Computed values

crystal & system & theory & remark & result \\
\hline
gas-phase reaction cod → cyclo[CH2CHCHCH2CHCHCHCH] + H2 & cod: 1,5-cyclooctadiene & CCSD(T)//PBE0-D3(BJ) & not checked against measurements & molar enthalpy of reaction at 298 K 105.6 kJ mol⁻¹ \\
gas-phase reaction Si(CH3)3(OH) → Si(CH2)(CH3)2 + H2O & - & ωB97M(2)//PBE0-D3(BJ) & not checked against measurements & molar enthalpy of reaction at 298 K 315.4 kJ mol⁻¹ \\
gas-phase reaction Sc(Me-amd)3 → Sc(CH3NC(CH3)NCH2)(Me-amd) + HMe-amd & HMe-amd: N,N'-dimethylacetamidine, Me-amd: N,N'-dimethylacetamidinate & ωB97M(2)//PBE0-D3(BJ) & not checked against measurements & molar enthalpy of reaction at 298 K 303.4 kJ mol⁻¹ \\
gas-phase reaction AlCpI2 → AlCp + I2 & - & r2SCAN+rVV10//PBE0-D3(BJ) & not checked against measurements & molar enthalpy of reaction at 298 K 317.6 kJ mol⁻¹ \\
gas-phase abstraction Ir(MeCp)(cod) + OH → Ir(cyclo[C(CH2)CHCHCHCH])(cod) + H2O & cod: 1,5-cyclooctadiene & r2SCAN-D4//ωB97X-D3(BJ) & the same calculation in ωB97M-V missed its lab check on transition metals' reaction enthalpies & enthalpy change from reactants to products at 298 K -119.2 kJ mol⁻¹ \\
gas-phase reaction cyclo[C(CH3)(SiI3)CHCHCHCH] → cyclo[C(CH3)(SiI2)CHCHCHCH] + I & - & r2SCAN-D4//PBE0-D3(BJ) & not checked against measurements & molar enthalpy of reaction at 298 K 269.2 kJ mol⁻¹ \\
gas-phase reaction cyclo[C(CH3)CH2CH2CH2CH] → MeCpH + H2 & MeCpH: 1-methylcyclopentadiene & r2SCAN-D4//PBE0-D3(BJ) & not checked against measurements & molar enthalpy of reaction at 298 K 101.4 kJ mol⁻¹ \\
protolysis reaction NbCl$_5$(g) + HN(CH$_3$)$_2$(g) → Nb(N(CH$_3$)$_2$)Cl$_4$(g) + HCl(g) & - & ωB97M-V//ωB97X-D3(BJ) & this method missed its lab check on transition metals' reaction enthalpies & enthalpy change from reactants to products at 298 K -10.4 kJ mol⁻¹; reaction Gibbs free energy (T = 100 °C, p = 1 bar) -7.3 kJ mol⁻¹; reaction Gibbs free energy (T = 200 °C, p = 1 bar) -6.3 kJ mol⁻¹; reaction Gibbs free energy (T = 300 °C, p = 1 bar) -5.5 kJ mol⁻¹; reaction Gibbs free energy (T = 400 °C, p = 1 bar) -4.7 kJ mol⁻¹ \\
the gas-phase abstraction GeCl4 + SiCl3 → GeCl3 + SiCl4 & - & ωB97M-V//ωB97X-D3(BJ) & - & enthalpy change from reactants to products at 298 K -83.4 kJ mol⁻¹; reaction Gibbs free energy (T = 100 °C, p = 1 bar) -83.0 kJ mol⁻¹; reaction Gibbs free energy (T = 200 °C, p = 1 bar) -82.9 kJ mol⁻¹; reaction Gibbs free energy (T = 300 °C, p = 1 bar) -82.8 kJ mol⁻¹; reaction Gibbs free energy (T = 400 °C, p = 1 bar) -82.7 kJ mol⁻¹ \\
gas-phase reaction P(NEt2)3 + NH3 → P(NH2)(NEt2)2 + HNEt2 & - & r2SCAN-D4//PBE0-D3(BJ) & not checked against measurements & reaction enthalpy change, ΔH$_{rxn}$ (298 K) 3.9 kJ mol⁻¹ \\
the gas-phase reaction SiCl(CH3)3 → C2H6 + SiClCH3 & - & rev-vdW-DF2//PBE0-D3(BJ) & not checked against measurements & molar enthalpy of reaction at 298 K 228.6 kJ mol⁻¹ \\
gas-phase reaction Ti(OMe)4 + H2S → Ti(OMe)3(SH) + MeOH & - & r2SCAN-D4//PBE0-D3(BJ) & not checked against measurements & reaction enthalpy change, ΔH$_{rxn}$ (298 K) 30.8 kJ mol⁻¹ \\
gas-phase ligand exchange Al(CH3CH(CH3)O)(CH3)2 + SiH3N(CH3)2 → Al(N(CH3)2)(CH3)2 + SiH3OCH(CH3)2 & - & CCSD(T)//ωB97X-D3(BJ) & not checked against measurements & enthalpy change from reactants to products at 298 K 4.2 kJ mol⁻¹ \\
bimolecular gas-phase exchange MoO$_2$Cl$_2$ + SiH$_2$I$_2$ → MoO$_2$ClI + SiH$_2$ClI & - & PBE0-D3(BJ)//ωB97X-D3(BJ) & not checked against measurements & enthalpy change from reactants to products at 298 K -12.3 kJ mol⁻¹ \\
the gas-phase reaction Pt(MeCp)Me3 + SiH4 → Pt(MeCp)HMe2 + SiH3Me & - & ωB97M-V//PBE0-D3(BJ) & not checked against measurements & reaction enthalpy change, ΔH$_{rxn}$ (298 K) -56.6 kJ mol⁻¹; Gibbs energy change on reaction at 298 K and 1 bar -61 kJ mol⁻¹; Gibbs energy change on reaction at 500 K and 1 bar -65 kJ mol⁻¹; Gibbs energy change on reaction at 700 K and 1 bar -69 kJ mol⁻¹ \\
the gas-phase oxidative addition CuCl + H2 → CuH2Cl & - & CCSD(T)//ωB97X-D3(BJ) & the same calculation in ωB97M-V missed its lab check on transition metals' reaction enthalpies; a large T1 diagnostic; a species has a lower, rearranged form; a species is a high-lying triplet, not what would really form & enthalpy change from reactants to products at 298 K 267.7 kJ mol⁻¹ \\